Calculated properties

RPBE on r2SCAN+rVV10 geometries gives single Cr adatom on a free-standing pristine 1T-PtSe2 monolayer (remark: the same calculation in r2SCAN+rVV10 missed its lab check; may not be converged) a saddle-point energy for passing through, measured from the free-atom limit of -0.90 eV. transition-state theory on r2SCAN+rVV10 predicts that the reaction Hf(NEtMe)4 → Hf(NEtMe)3* + NEtMe* (Hf(NEtMe)4 = tetrakis(ethylmethylamido)hafnium) at a full inhibitor layer of butanal (bound by butanal → C4H7O* + ½ H2; 4.0 per nm²), less one molecule per cell, on W (110), bare (1.48 nm² periodic slab, gas held at 10 Pa) (remark: not checked against measurements; from a constrained structure, not a true saddle; the final products' energy is unknown; with estimated vibrations) has a log10 of the site-normalised net rate (s⁻¹) at 150 °C, parallel reactions not considered of -34.4, a log10 of the site-normalised net rate (s⁻¹) at 250 °C, parallel reactions not considered of -29.2 and a log10 of the site-normalised net rate (s⁻¹) at 350 °C, parallel reactions not considered of -25.6. r2SCAN on r2SCAN+rVV10 geometries predicts that one Ne atom in HfO2 in non-crystalline form (remark: not checked against measurements; a learned potential made the glass; in some cells the gas only turns or shifts at the saddle, or a lower path may be missing) has a permeation energy barrier ΔE_perm (top of the easiest pathway through the glass, with the free gas as zero), median value for 5 cells of 3.05 eV. HSE06 gives Mg_Ga in ZnInGaO4 (space group R3m) (ordered host, defect in charge state -1) a separation between the magnesium atom and each of its 3 nearest oxygen atoms of 1.99 Å, a k_stretch(Mg–O) for the 3 nearest O atoms of 4.8 eV/Å², a separation between magnesium and its 4th closest neighboring oxygen atom of 2.03 Å, a k_stretch(Mg–O) for the 4th nearest O of 3.6 eV/Å², a separation between magnesium and its 5th closest neighboring oxygen atom of 2.05 Å and a k_stretch(Mg–O) for the 5th nearest O of 3.0 eV/Å². rev-vdW-DF2 predicts that CH3CH adsorbed on Cu(111) (remark: this method missed its lab check) has a formation energy (reference species: CH4(g), H2(g)) of 2.47 eV. CCSD(T)//ωB97X-D3(BJ) predicts that the gas-phase dissociative electron attachment e⁻ + Al(iPr)Cl2 → AlCl2 + iPr⁻ (remark: not checked against measurements) has a thermochemical threshold E_th(0 K) of 3.39 eV. B3LYP-D4/C-PCM predicts that the cleavage of the Si–Si bond in the Si cluster model SiH2(OH)-SiH3 by aqueous HF2⁻ (3 additional explicit water molecules, 1 M etchant, associative mechanism) (remark: this method missed its lab check) has a rise in G at 25 °C evaluated between the same two points as the ωB97M-V barrier of 83.8 kJ mol⁻¹. PBE0-D4//rev-vdW-DF2 gives crystalline Pd(acac)2 (molecular crystal, space group P21/c, Z = 2 in the primitive cell) (remark: the same calculation in rev-vdW-DF2 missed its lab check on differences between like compounds; melting and decomposition are ignored; this method overstates metal-organics' vapor pressures, on average over tenfold) a log₁₀(P_sat/Pa) at 25 °C of -2.7, a log₁₀(P_sat/Pa) at 100 °C of 1.3, a log₁₀(P_sat/Pa) at 150 °C of 3.2, a log₁₀(P_sat/Pa) at 200 °C of 4.6 and a sublimation point at 1 Torr of 393 K. r2SCAN gives an ordered alloy formed by replacing 1 out of every 2 Ge atoms with Sn in Ge (space group Fd-3m) (F-43m GeSn cell, zero net charge, [111] tensile loading, transverse and shear stresses relaxed) a bond distance r_Ge–Sn (bond with the largest elongation, ε_tensile = 12.5%) of 2.897 Å, a bond distance r_Ge–Sn (bond with the largest elongation, ε_tensile = 15%) of 2.963 Å, a bond distance r_Ge–Sn (bond with the largest elongation, ε_tensile = 17.5%) of 3.031 Å, a bond distance r_Ge–Sn (bond with the largest elongation, ε_tensile = 20%) of 3.106 Å and a bond distance r_Ge–Sn (bond with the largest elongation, ε_tensile = 22.5%) of 3.184 Å. rev-vdW-DF2 on r2SCAN+rVV10 geometries gives single Cr atom on freestanding 1T-PtS2 monolayer with two S vacancies at nearest sites on opposite faces (remark: not checked against measurements; may not be converged; the empty opening is metastable; a trap on the path costs more to leave; the highest hop lies on one face, not in the crossing; leaving the opening costs more) a barrier to cross the sheet from its landing position of 0.34 eV. r2SCAN-D4//ωB97X-D3(BJ) predicts that the gas-phase dissociative ionization e⁻ + AlCl(OiPr) → AlCl + OiPr⁺ (rearranged) + 2 e⁻ (remark: not checked against measurements) has a thermochemical threshold E_th(0 K) of 8.69 eV. transition-state theory on rev-vdW-DF2//r2SCAN+rVV10 predicts that the etch step (*O)3SiF + CF4(g) → (*O)2SiF2 + *OCF3 (CF4 breaking the Si-O back bond) on amorphous SiO2 surface bearing 4.1 OH per square nanometer (at the Si atom initially bonded to one F (1.56 Å) and three O (1.61, 1.62, 1.63 Å), 1.63 Å bond cleaved, 1.45 nm² surface cell) (remark: r2SCAN+rVV10 missed its lab check on barriers; one patch of a glass that a learned potential made; one site of one small amorphous model; the surface is metastable, as it has a lower form) has a common logarithm of the rate in s⁻¹ per empty site for crossing the barrier from the gas at 1 Torr and 25 °C of -38.6, a common logarithm of the rate in s⁻¹ per empty site for crossing the barrier from the gas at 1 Torr and 250 °C of -21.1, a common logarithm of the rate in s⁻¹ per empty site for crossing the barrier from the gas at 1 Torr and 600 °C of -11.5, a log10 of the rate constant in s⁻¹ for reaction from the adsorbed state at 25 °C of -36.7, a log10 of the rate constant in s⁻¹ for reaction from the adsorbed state at 250 °C of -15.9 and a log10 of the rate constant in s⁻¹ for reaction from the adsorbed state at 600 °C of -4.7. r2SCAN+rVV10 predicts that monoclinic (P21/c) Hf0.5Zr0.5O2 with La on 12.5% and Ti on 6.25% of cation sites and compensating vacancies on 3.12% of O sites (unstressed, disorder represented by a single Hf13Zr13La4Ti2O62 quasirandom cell) has an effective coordination number of lanthanum of 6.4, an average bond length of La of 2.391 Å, an effective coordination number of hafnium of 6.5, an average bond length of Hf of 2.123 Å, an effective coordination number of zirconium of 6.4 and an average bond length of Zr of 2.138 Å. HSE06 + Boltzmann transport with a constant relaxation time gives Sr2Rh5B4 (space group Fmmm) (crystal structure from r²SCAN, cell edges a, b, c in order of increasing length) (remark: the same calculation in r2SCAN missed its lab check on Hall coefficients for a constant mean free path) an ordinary low-field Hall coefficient R_H for B ∥ a at 295 K (negative for electrons) of 3.32 ×10⁻¹⁰ m³/C, a low-field Hall coefficient R_0 for H ∥ b at T = 295 K of 9.67 ×10⁻¹⁰ m³/C, a weak-field ordinary Hall constant at 295 K for a c-axis field (positive if hole-like) of 7.04 ×10⁻¹⁰ m³/C and a low-field ordinary Hall constant at 295 K, averaged over field directions (positive if hole-like) of 6.67 ×10⁻¹⁰ m³/C. transition-state theory on r2SCAN+rVV10 (no better than guessing on published processes) gives the initial uptake of tricarbonyl(cycloheptatriene)molybdenum after the inhibitor aniline (100 Pa; a layer with a one-molecule gap in each cell wherever it stays) on bare Mo(110) versus amorphous SiO2 with 4.1 OH per nm² (precursor at 10 Pa) (remark: this method missed its lab check on sticking probabilities; first steps on ideal surfaces, not a film's selectivity; one patch of a glass that a learned potential made; the limits are for a further step that takes 1 s or no time; the slab has a lower form; this approach missed its lab check on selectivity; uptake on Mo(110) may be too high; uptake on SiO2 may be too low) a lower bound on log10 of the ratio of uptake rates, Mo(110) to SiO2, at 250 °C of 5.8, a lower bound on log10 of the ratio of uptake rates, Mo(110) to SiO2, at 350 °C of 5.7, an upper limit of the common logarithm of the uptake rate on Mo(110) divided by that on SiO2, 250 °C of 8.5 and an upper limit of the common logarithm of the uptake rate on Mo(110) divided by that on SiO2, 350 °C of 10.0. r2SCAN gives Si-doped m-HfO2 (P21/c), 6.25 cat% Si (film constrained in plane to the (001) net of the polar phase, biaxially strained by +2%, own lowest-energy orientation, alloy modeled by one Hf30Si2O64 SQS) (remark: not checked against measurements) a pseudocubic short-axis length of 5.097 Å, a middle pseudocubic lattice parameter of 5.107 Å and a longest pseudocubic lattice parameter of 5.404 Å.